Calculated properties

wurtzite AlN (P63mc), Be on Al's site next to Ti on Al's site, charge -1, spin 1/2, about Cs symmetry, nucleus: Al with 4 N at 1.85 to 1.92 Å, 3.07 Å from the atom with the most spin, mean of 2 alike
functional: PBEsol on HSE06 geometries
remark: the isotropic part lacks core polarization
a_iso(²⁷Al): 4.62 MHz
axial part b of the aluminum-27 hyperfine interaction (A∥ = A_iso + 2b): 1.01 MHz